{"compound": "Sc2Se3", "space_group": "No. 162", "measured": "Sc2Se3 (Fddd): band gap 2.13 eV", "method": "DFT (r2SCAN)", "calculated band gap [eV]": 0.6}